DFT results

ScBN₂ (Pmn2₁) by r²SCAN+rVV10 => hole effective mass mh* harmonically averaged over directions 0.460 m0